{"formula": "surface reaction cyclo[CCH(O)CH2CH2CHCH](ads) → cyclo[CCH(O)CH2CHCHCH](ads) + H(ads) on Ru(10-11)", "xc": "harmonic transition-state theory on rev-vdW-DF2", "remark": "this method missed its lab check on barriers", "200 °C forward rate constant, log10(k/s⁻¹)": 11.2, "300 °C forward rate constant, log10(k/s⁻¹)": 11.6, "400 °C forward rate constant, log10(k/s⁻¹)": 11.9, "log10 of the backward rate constant in site⁻¹ s⁻¹ at 300 °C and unit coverages": 6.6}
{"formula": "elementary step *MoOF4 + *AlH3 → *AlH3F + *MoOF3 on the Mo(110) surface", "xc": "harmonic transition-state theory on optB88-vdW//rev-vdW-DF2", "remark": "the same calculation in rev-vdW-DF2 missed its lab check on barriers; a reactant or product has no intact minimum; further bonds break past the saddle", "log10 k_fwd (s⁻¹ per site, unit coverages) at 200 °C": 8.1, "log10 k_fwd (s⁻¹ per site, unit coverages) at 300 °C": 8.9, "log10 k_fwd (s⁻¹ per site, unit coverages) at 400 °C": 9.4}
{"formula": "reaction Rh(C2H4)2(acac)* → Rh(CH3C(O)CHC(CH2)O)(C2H4)2* + H* on Rh(211)", "case": "acac: acetylacetonate", "xc": "harmonic transition-state theory on r2SCAN+rVV10//rev-vdW-DF2", "remark": "the same calculation in rev-vdW-DF2 missed its lab check on barriers; the slab's lower magnetic state isn't used", "200 °C forward rate constant, log10(k/s⁻¹)": 10.2, "300 °C forward rate constant, log10(k/s⁻¹)": 10.6, "400 °C forward rate constant, log10(k/s⁻¹)": 10.8, "log10 of the backward rate constant in site⁻¹ s⁻¹ at 300 °C and unit coverages": -4.7, "log₁₀ of the surface reaction probability per collision from the gas phase at 300 °C": 0.0}
{"formula": "the reaction SiH4* → SiH3* + H* on Ir(111) precovered with 7.8 Si per nm²", "case": "1.03 nm² cell", "xc": "harmonic transition-state theory on rev-vdW-DF2", "remark": "this method missed its lab check on clean surfaces' barriers", "200 °C forward rate constant, log10(k/s⁻¹)": 8.1, "300 °C forward rate constant, log10(k/s⁻¹)": 8.7, "400 °C forward rate constant, log10(k/s⁻¹)": 9.1, "log10 of the backward rate constant in site⁻¹ s⁻¹ at 300 °C and unit coverages": 1.2, "log₁₀ of the surface reaction probability per collision from the gas phase at 300 °C": -3.3}